formula & case & method & remark & activation enthalpy at 298 K relative to the separated reactants on the singlet surface [kJ/mol] \\
\hline
gas-phase reaction Zr(N(CH3)2)4 + cyclo[CH2SiH2CH2SiH2] → Zr(CH2SiH2CH2SiH2N(CH3)2)(N(CH3)2)3 & second reactant: a molecular model of a carbosilane ring of two Si; surface modeled: a low-k organosilicate & PW6B95-D3(BJ)//ωB97X-D3(BJ) & not checked against measurements; another of the model's groups binds in the highest saddle, which may lie too low & 12.0 \\